monoclinic Ca2N2Br [C2/c], biaxial ε_∥ = +1%, (010) plane by LAK (remark: doubtful: the average over energy may be far from the value at the Fermi level itself, and can even change the other way) → density of states within about 0.2 eV of the Fermi level 0.328 states/eV per atom
tetragonal W3GeSi5 [I4mm] by SevenNet-l3i5 (machine-learned potential) → formation energy -0.3 eV/atom
rhombohedral Sc2S3 [R-3m] by rev-vdW-DF2 → volume 22 Å³/atom
rhombohedral RhCs3Cl6 [R-3] by HSE06 hybrid DFT → volume 35 Å³/atom